{"compound": "HgZn3S4", "space_group": "I-42m", "method": "r²SCAN", "mass density [g/cm^3]": 5.19, "energy relative to competing phases [meV atom⁻¹]": 18, "E_coh [eV/atom]": 2.85}
{"compound": "WPtAg", "space_group": "No. 129", "system": "(001) surface plane", "method": "learned potential, on a structure that it relaxed and DFT didn't", "adsorption energy of CO predicted by a machine-learned interatomic potential on its own optimized structure, with no DFT optimization [eV]": -0.21}